Formula  Symmetry  System  Method  Remark  Result
trigonal HgCd2SSe2  No. 156  (11-20) surface plane, slab thickness = 10.6 Å  vdW-DF-cx  -  electron affinity 4.73 eV
tetragonal SnRhSr  No. 129  (1 0 0) surface plane, slab thickness = 13.4 Å  HSE06  -  density of states within about 0.2 eV of the Fermi level 0.430 states/eV per atom
tetragonal Co3Ti2Sc  No. 123  neutral Sc vacancy, supercell of 24 atoms  PBEsol  -  density of states within about 0.4 eV of the Fermi level 0.857 states/eV per atom; spin polarisation near the Fermi level 8.81 %; net spin moment of the cell 3.516 μB; largest spin moment on one atom 0.557 μB
triclinic Nb4AgCu3O12  No. 1  -  r2SCAN  -  mean distance from Ag to its 3 nearest neighbours 2.232 Å
tetragonal ordered Mg0.8Zn0.2Se  No. 119  -  PET-OMat-S (machine-learned potential)  -  bulk modulus 46 GPa
monoclinic GaAlCuAgSe4  No. 6  -  B1WC  -  volume 22.6 Å³ per atom
rhombohedral ZnPt2IrSc4  No. 166  neutral Pt antisite on the Ir site, 32-atom host supercell, chemical potentials taken from the elemental phases  HSE06  doubtful: it includes the strain energy of another functional's geometry  formation energy -0.36 eV
CoLaGe2  -  (001)-cut slab, about 8 Å thick, with copper in place of the outermost cobalt  PBEsol  -  mean distance to the nearest neighbour 2.558 Å; height between the outermost atoms 6.394 Å; distance from a replaced site to the nearest atom of the rest of the film 2.414 Å
orthorhombic In4AgCuAs2Te4  No. 21  -  PBEsol  doubtful: it relaxed to a cell whose proportions differ from the given one's by over 8%  volume 30.2 Å³ per atom
trigonal Zn3Se2Te  No. 156  -  DD-PBE0  -  calculated widest gap near the Fermi level 1.387 eV; calculated gap between filled and empty levels 1.387 eV
HfZrMoN3  P-6m2  Nb substituting for Zr (site 1 of 2), 1 in 8  r2SCAN  -  lattice constant a 3.036 Å; lattice constant c 16.71 Å; mean distance from the doped site to its 6 nearest neighbours 2.231 Å; change in volume per atom -0.529 %
orthorhombic Ni2MgAs  No. 63  (0 1 0) surface plane, slab thickness = 9.6 Å  r2SCAN  -  mean distance to the nearest neighbour 2.384 Å; distance between the film's outermost nuclei 8.513 Å; shortest distance between two atoms 2.247 Å
tetragonal PtPdLa2Ge2N2  No. 115  -  r2SCAN  -  volume 17.6 Å³ per atom
Mg2RhSi  P63/mmc  -  r2SCAN  -  formation energy -0.59 eV per atom
tetragonal BiPd9Ca2  No. 123  neutral Ca vacancy, 24-atom host supercell, chemical potentials taken from the elemental phases  PET-OMAD-S (machine-learned potential)  -  formation energy 3.90 eV
orthorhombic CdRhPdBa  No. 31  -  r2SCAN  -  density of states within about 0.4 eV of the Fermi level 0.594 states/eV per atom